Computed values

Crystal	Space group	Case	Theory	Modulus of rigidity (G) [GPa]	E [GPa]
PbBaRa	Pm, no. 6	-	r²SCAN+rVV10	10	26
GaAuNa	P-62m, no. 189	-	DFT (r2SCAN)	17	46
SiB5C	C2/m, no. 12	-	DFT (PBE)	169	391
In2LiSbO6	Pmn21, no. 31	-	DFT (r2SCAN)	64.3	168
Sn4Zn3Y4	R3m, no. 160	spin polarization neglected	DFT (r2SCAN)	44	109
CdPd2Sr	R-3m, no. 166	-	DFT (r2SCAN)	30	81
CoB	Pnma, no. 62	-	DFT (r2SCAN)	165	424
SnRb2Cl6	Fm-3m, no. 225	-	r²SCAN+rVV10	10	25
TlAgHgO2	C2/c	-	r²SCAN+rVV10	12	32
WCoN2	P63/mmc, no. 194	-	DFT (r2SCAN)	149.4	382
PaAcO4	R-3m, no. 166	-	DFT (r2SCAN)	70	186
Rb2Te5	C2/m	-	DFT (r2SCAN)	8	20
PbSrLi2	Fm-3m, no. 225	-	r²SCAN+rVV10	22	53.3
TiCeS2	P-3m1, no. 164	-	DFT (PBE)	57	141
Gd2CuAuGe2	Cm	-	DFT (r2SCAN)	47	120
Al2TiGe	I4/mmm, no. 139	-	DFT (r2SCAN)	82	199